{"compound": "HfFeAl", "space_group": "Cmcm, no. 63", "system": "(001) surface", "method": "r2SCAN meta-GGA", "surface energy [J/m²]": 2.08}
{"compound": "Sc2SnN", "space_group": "P63/mmc, no. 194", "system": "(10-11) surface", "method": "r²SCAN+rVV10", "surface energy [J/m²]": 1.56}
{"compound": "ErCo3Ga2", "space_group": "P6/mmm, no. 191", "system": "(10-10) surface", "method": "r2SCAN meta-GGA", "surface energy [J/m²]": 1.72}
{"compound": "Bi2(SeO3)2(SeO4)", "space_group": "C2/c, no. 15", "system": "(310) surface", "method": "r²SCAN+rVV10", "surface energy [J/m²]": 0.42}
{"compound": "Li2B2S5", "space_group": "Cmcm, no. 63", "system": "(111) surface", "method": "r²SCAN+rVV10", "surface energy [J/m²]": 0.22}
{"compound": "Fe4Ni", "space_group": "I4/m, no. 87", "system": "(101) surface", "method": "r2SCAN meta-GGA", "surface energy [J/m²]": 2.60}
{"compound": "Ta3Pd7Au2", "space_group": "I4/mmm, no. 139", "system": "(116) surface", "method": "r2SCAN meta-GGA", "surface energy [J/m²]": 1.88}
{"compound": "Li2BaSiS4", "space_group": "I-42m, no. 121", "system": "(101) surface", "method": "r2SCAN meta-GGA", "surface energy [J/m²]": 0.59}
{"compound": "L12 Pt3In", "space_group": "Pm-3m", "system": "(110) surface", "method": "r2SCAN meta-GGA", "surface energy [J/m²]": 1.58}
{"compound": "cerium(III) vanadium(III) oxide", "space_group": "Pnma, no. 62", "system": "(121) surface", "method": "r2SCAN meta-GGA", "surface energy [J/m²]": 1.31}
{"compound": "quadruple perovskite SrCu3Fe4O12", "system": "(110) surface", "method": "r2SCAN meta-GGA", "surface energy [J/m²]": 0.98}
{"compound": "Nb2FeAl3", "space_group": "P63/mmc, no. 194", "system": "(10-11) surface", "method": "r2SCAN meta-GGA", "surface energy [J/m²]": 2.27}